First-principles data

Ca3SnF2 (space group Cmcm, orthorhombic), neutral Sn vacancy, vs. pure elements, 24 atoms/cell by SevenNet-0 (machine-learned potential) => defect formation enthalpy ΔHf 2.25 eV